compound	symmetry	system	functional	result
Al3Sc	Pm-3m	free-standing 1.18 nm thick (111) film, 5 atomic layers, with 3.5 F atoms/nm² adsorbed in an ordered layer on the top face	r2SCAN	z(F) − z(highest film atom) 1.27 Å; d_min(F_ads–Al) 1.81 Å; d_min(F_ads–Sc) 2.13 Å
Co1 Si2	Fm3̄m, no. 225	free-standing (111) slab, 3.07 nm thick,, 30 atomic layers, Si termination top and bottom, bulk-truncated d_12(Si–Co) = 0.77 Å, ordered F adatoms (8.2 nm⁻²) on the top face only	r2SCAN	z(F) − z(highest film atom) 1.60 Å; d_min(F_ads–Si) 1.60 Å
Mo	Im3̄m, no. 229	free-standing (100) slab, 1.1 nm thick,, thickness: 7 atomic layers, adsorbate: F (ordered, top side only), coverage: 10.1 atoms/nm²	r2SCAN	z(F) − z(highest film atom) 1.42 Å; d_min(F_ads–Mo) 2.12 Å
Al2 Cu1	I4/mcm, no. 140	free-standing (100) slab, 0.8 nm thick,, 8 atomic layers, Al termination on both faces, as-cut d_12 = 1.09 Å to the subsurface Al layer, ordered F overlayer on the top face, coverage 3.5 atoms nm⁻²	r2SCAN	z(F) − z(highest film atom) 1.61 Å; d_min(F_ads–Al) 1.67 Å
Rh	Fm3̄m, no. 225	free-standing (100) slab, 1.14 nm thick,, thickness: 6 atomic layers, adsorbate: F (ordered, top side only), coverage: 6.9 atoms/nm²	r2SCAN	z(F) − z(highest film atom) 1.55 Å; d_min(F_ads–Rh) 2.08 Å
Cu	Fm3̄m, no. 225	free-standing (111) slab, 0.62 nm thick,, thickness: 3 atomic layers, adsorbate: F (ordered, top side only), coverage: 9 atoms/nm²	r2SCAN	z(F) − z(highest film atom) 1.32 Å; d_min(F_ads–Cu) 1.96 Å